r2SCAN on HSE06 geometries gives Ge_Al-Ti_Al in w-AlN (charge -1, spin 1/2, about Cs symmetry, nucleus: Ge with 3 N at 1.96 to 1.98 Å and 1 Ti at 2.62 Å, part of the defect, 2.62 Å from the atom with the most spin) (remark: the isotropic part lacks core polarization) an isotropic hyperfine coupling A_iso of the ⁷³Ge nucleus of 59.8 MHz and an anisotropic ⁷³Ge hyperfine coupling constant b (A∥ = a + 2b) of 1.72 MHz.
HSE06 predicts that C_Ge-V_Ge in Ge-I (at the measured lattice, charge -2, spin 1, about Cs symmetry, nucleus: Ge with 4 Ge at 2.44 to 2.48 Å, 3.55 Å from the atom with the most spin, mean of 2 alike) (remark: the isotropic part lacks core polarization) has an isotropic hyperfine coupling A_iso of the ⁷³Ge nucleus of -7.40 MHz and an anisotropic ⁷³Ge hyperfine coupling constant b (A∥ = a + 2b) of -1.43 MHz.
r2SCAN on HSE06 geometries gives F on O's site next to F on O's site in α-quartz GeO2 [P3121] (charge +1, spin 1/2, about C1 symmetry, nucleus: Ge with 4 O at 1.73 to 1.74 Å, 3.39 Å from the atom with the most spin) (remark: this charge is never the stable one; the isotropic part lacks core polarization) an isotropic hyperfine coupling A_iso of the ⁷³Ge nucleus of -34.2 MHz and an anisotropic ⁷³Ge hyperfine coupling constant b (A∥ = a + 2b) of -1.59 MHz.
r2SCAN on HSE06 geometries gives B_Si-F_i in zinc-blende Si0.5Ge0.5 (an ordered alloy, charge -1, spin 1/2, about C3v symmetry, nucleus: Ge with 1 F at 2.20 Å and 3 Si at 2.36 Å, with the most spin) (remark: this charge is never the stable one; probably depends on the cell's size; the isotropic part lacks core polarization) an isotropic hyperfine coupling A_iso of the ⁷³Ge nucleus of -53.7 MHz and an anisotropic ⁷³Ge hyperfine coupling constant b (A∥ = a + 2b) of -15.2 MHz.